crystal  space group  theory  V/N [Å³ per atom]
Ga₄SbP₃  P4̄3m  GGA-PBEsol  22.0
Mg₂ZnO₃  I4/mmm  GGA-PBEsol  9.5